Computed values

[HSE06] Ba2HN(11-20) surface [#164], film thickness 9.6 Å: theoretical band gap Eg = 1.18 eV
[WC] AlCaLaS4 [#11] (remark: doubtful: it includes the strain energy of another functional's geometry): formation energy = -1.83 eV per atom
[LDA] Co2HfIn2Ni2Zr [#115] (remark: doubtful): cell volume per atom = 14.4 Å^3/atom
[PBEsol] Cd2CsNa2O4Rb [#5]: cell volume per atom = 18.4 Å^3/atom
[PBEsol] Ag2AlPd2 [#139]: electronic density of states near the Fermi level (within about 0.2 eV) = 0.272 states/eV per atom, Voigt–Reuss–Hill shear modulus = 50.88 GPa, E_VRH = 136.9 GPa, C11 = 222.8 GPa, C12 = 92.03 GPa, C13 = 130.6 GPa
[HSE06] Pb3Sn2S4Se [I4mm], Sb substituting for Sn (next to 2 S and 4 Se), 1 in 10 (remark: doubtful: the k-points may have missed a band edge, or a crossing of bands): theoretical maximum bandgap in the neighbourhood of the Fermi energy = 0.328 eV
[r2SCAN] Ge4Mo3Si2 [#12]: cell parameter a = 8.701 Å, cell parameter along the b axis = 3.278 Å, unit-cell parameter c = 9.860 Å
[PBEsol] RhSb, thin (001)-oriented layer, ~10 Å thick, outermost Sb replaced by Ge (remark: doubtful): electronic density of states near the Fermi level (within about 0.2 eV) = 0.505 states/eV per atom
[PBEsol] Sb3Sc4Te [#65], neutral point defect V_Sb (site 1 of 2), 32-atom host supercell, chemical potentials taken from the elemental phases: formation energy E_f = 3.20 eV
[r2SCAN] Al4InP4Sb [#44]: mh* (harmonic average over directions) = 0.337 mₑ
[PBEsol] HfPt2S3Se3, free-standing 2D crystal (remark: doubtful): electron affinity = 4.94 eV
[MACE-MPA-0 (machine-learned potential)] IrScY [#189] (remark: without LO-TO splitting): highest phonon wavenumber at q = 0 (without LO–TO splitting) = 248 1/cm